Simulation summary

Ag atom occupying an Ta site in amorphous Ta4N, arithmetic mean over sites / PBEsol on r²SCAN geometries (remark: not checked against measurements; a learned potential made the glass) / E_sub (vs. bulk Ag and bulk Ta): 1.72 eV
SiH4 on clean InP(110), molecular adsorbate, areal density 0.68 nm⁻² / RPA@PBEsol//r²SCAN+rVV10 (remark: not checked against measurements) / adsorbate binding energy Eb (more negative = stronger binding): -0.24 eV
gas-phase dissociative electron attachment e⁻ + IMe → C4H5N2 (SMILES C[N+]1=[C-][N]C=C1) + CH3⁻, parent molecule: 1,3-dimethylimidazol-2-ylidene / r²SCAN-D4//ωB97X-D3(BJ) (remark: not checked against measurements) / thermochemical onset at 0 K: 2.99 eV
the reaction TiF2* → TiF* + F* on N/Ti-terminated TiN(100) / harmonic transition-state theory on optB88-vdW//rev-vdW-DF2 (remark: the same calculation in rev-vdW-DF2 missed its lab check on barriers) / log10 of the rate constant of the forward reaction in s⁻¹ at 200 °C: -3.1 / log10 of the rate constant of the forward reaction in s⁻¹ at 300 °C: -0.2 / log10 of the rate constant of the forward reaction in s⁻¹ at 400 °C: 1.8 / log10 of the backward rate constant in site⁻¹ s⁻¹ at 300 °C and unit coverages: 12.4